First-principles data

β-Si3N4(0001) surface with 6.0 NH2/nm² and 6.0 NH/nm², reaction N-H* + MoF6 → N-MoF5* + HF (first ligand exchange), lateral cell area of 1.50 nm² | r2SCAN+rVV10 (remark: other bonds change too) | Mo–N distance for the bond formed in the reaction, in the product 1.77 Å